{"compound": "β-Si3N4(0001) with 6.0 OH and 6.0 NH per nm², carrying the product of O-H* + MoCp2H2 → O-MoH(C5H5)2* + H2", "system": "reaction MoH(C5H5)2* + H2 → MoH2(C5H5)2* + H* (with that H on an atom that held the fragment, and then MoC10H12 leaves to the gas), 1.50 nm² cell", "method": "r²SCAN+rVV10", "remark": "the slab has a lower form", "H–O separation at the saddle point for the bond that forms [Å]": 1.84, "Mo–H separation at the saddle point for the bond that forms [Å]": 2.29, "H-H distance at the transition state, for a bond that the reaction breaks [Å]": 0.78, "lower bound on the magnitude of the imaginary vibrational frequency at the transition state [cm⁻¹]": 475, "zero-point correction to the activation energy measured from the separated reactants [eV]": 0.10}
{"compound": "a-SiO2 with an OH site density of 4.1 sites/nm²", "system": "reaction C8H18O3P* + H2 → OctPO3H2 + H* at a full inhibitor layer of octylphosphonic acid (bound by OctPO3H2 + OH* → PC8H18O3* + H2O; 4.1 per nm²), 1.45 nm² cell", "method": "r²SCAN+rVV10", "remark": "one patch of a glass that a learned potential made; the reference surface relaxed to a lower form; the slab has a lower form", "H–O separation at the saddle point for the bond that forms [Å]": 1.39, "H–Si separation at the saddle point for the bond that forms [Å]": 1.71, "H-H distance at the transition state, for a bond that the reaction breaks [Å]": 0.90, "d_TS(O–Si) of the bond cleaved in the reaction [Å]": 2.43, "lower bound on the magnitude of the imaginary vibrational frequency at the transition state [cm⁻¹]": 693, "zero-point correction to the activation energy measured from the separated reactants [eV]": 0.13}
{"compound": "amorphous HfO2 surface with 6.7 F atoms per nm²", "system": "reaction C4H9S* → C4H8 + S* + H* at a full inhibitor layer of butanethiol (bound by BuSH + F* → C4H9S* + HF; 4.2 per nm²), 1.19 nm² cell", "method": "r²SCAN+rVV10", "remark": "one patch of a glass that a learned potential made; the slab has a lower form", "H–O separation at the saddle point for the bond that forms [Å]": 1.19, "d_TS(S–C) of the bond cleaved in the reaction [Å]": 2.44, "d_TS(C–H) of the bond cleaved in the reaction [Å]": 1.46, "lower bound on the magnitude of the imaginary vibrational frequency at the transition state [cm⁻¹]": 1167, "zero-point energy change from the reactant state to the transition state [eV]": -0.19}
{"compound": "Si0.5Ge0.5(100) surface in which each Si–Ge dimer has OH on Si and H on Ge, with the OH alternating between the two sides of the row", "system": "reaction Ge-H* + RuO4 → Ge-(RuO4·H)*, 1.22 nm² cell", "method": "r²SCAN+rVV10", "remark": "its electronic state is in doubt; one random arrangement of the alloy", "H–O separation at the saddle point for the bond that forms [Å]": 1.72, "O–Ge separation at the saddle point for the bond that forms [Å]": 2.79, "d_TS(Ge–H) of the bond cleaved in the reaction [Å]": 1.58, "lower bound on the magnitude of the imaginary vibrational frequency at the transition state [cm⁻¹]": 129, "zero-point correction to the activation energy measured from the separated reactants [eV]": -0.02}